Computed values

According to DFT (PBEsol), WMoN2 (P3m1) (ε_biax = +2% in the (10-10) plane) (remark: doubtful) has an average vF of 3.488 10⁵ m/s.

According to DFT (PBEsol), Nb2GeS (Imm2) has an average vF of 3.363 10⁵ m/s.

At the DFT (r2SCAN) level, CuS (cupric sulfide) (P42/mmc) (at a pressure of 20 GPa) shows an average vF of 6.874 10⁵ m/s.

According to DFT (PBEsol), B2 TaMo (remark: doubtful) has an average vF of 8.017 10⁵ m/s.

According to vdW-DF-cx, GaAlNAs (R3m) (remark: doubtful) has an average vF of 8.535 10⁵ m/s.

At the DFT (LDA) level, AgGaSn (I4mm) (remark: doubtful) shows an average vF of 10.62 10⁵ m/s.

At the LDA+SOC level, α-zirconium (P63/mmc) (remark: doubtful) shows an average vF of 2.825 10⁵ m/s.

According to PBEsol+D3(BJ), Ag2CuSb (P3m1) (at a pressure of 2.5 GPa) (remark: doubtful: the k-mesh, or the interpolation on it, may be too coarse) has an average vF of 8.785 10⁵ m/s.

At the SCAN level, Li2InSb (P4/mmm) (ε_biax = +2.4% in the (001) plane) (remark: doubtful) shows an average vF of 9.890 10⁵ m/s.

At the LDA+SOC level, ZrN (zirconium mononitride) (P63/mmc) (remark: doubtful) shows an average vF of 4.758 10⁵ m/s.

At the DFT (PBEsol) level, PaN (protactinium mononitride) (Fm-3m) (remark: doubtful) shows an average vF of 3.933 10⁵ m/s.

At the DFT (PBE) level, L11 PtCu (R-3m) (-1% biaxial strain in the (0001) plane) shows an average vF of 7.608 10⁵ m/s, a strain energy of 3.602 meV/atom and an average in-plane normal stress (+ tensile, − compressive) of -4.026 GPa.

At the DFT (PBEsol) level, Bi (C2/m) (remark: doubtful) shows an average vF of 11.69 10⁵ m/s and an energy relative to the Cmce phase of -11.29 meV/atom.

According to DFT (PBE), LiCu2 (I4/mmm) (remark: doubtful) has an average vF of 8.071 10⁵ m/s.

At the PBEsol+SOC level, TiMoN2 (P-3m1) (constrained to the ZrMoN2 lattice) shows an average vF of 3.216 10⁵ m/s.

According to optB88-vdW, PtCoOSe (R3m) (+2.25% uniaxial strain along [1-100]) has an average vF of 3.188 10⁵ m/s, a strain energy of 2.300 meV/atom and a longitudinal stress in uniaxial tension (+) or compression (−) of 2.473 GPa.

According to DFT (PBE), InGaP2 (P4/mmm) (remark: doubtful) has an average vF of 9.672 10⁵ m/s.

At the DFT (PBE) level, In2NSb (R3m) (under uniaxial strain of +1.5% in the [11-20] direction) (remark: doubtful) shows an average vF of 4.845 10⁵ m/s.

According to DFT (PBEsol), α-LiBi (at a pressure of 2 GPa) has an average vF of 14.45 10⁵ m/s.

According to PW91, YSn3 (Fm-3m) (on the lattice of YCd3) (remark: doubtful) has an average vF of 6.085 10⁵ m/s.

According to DFT (PBE), NiH (Fm-3m) has an average vF of 4.077 10⁵ m/s.

At the DFT (PBE) level, HfZrN2 (P-6m2) (+2.4% biaxial strain in the (0001) plane) (remark: doubtful) shows an average vF of 4.539 10⁵ m/s.

According to DFT (r2SCAN), CuTi (Pm-3m) (constrained to the CuZr lattice) has an average vF of 3.496 10⁵ m/s and a largest local magnetic moment (spin contribution) of 0.770 μ_B.

According to DFT (PBE), WC-type vanadium mononitride has an average vF of 2.422 10⁵ m/s.